We ran MACE-MPA-0 (machine-learned potential) on α-Si₃N₄ (space group No. 159) (-1.6% isotropic strain within the (101̄0) plane) and found that its energy difference ΔE with respect to the unstrained lattice is 8.209 meV per atom and its average in-plane normal stress (+ tensile, − compressive) is -7.867 GPa.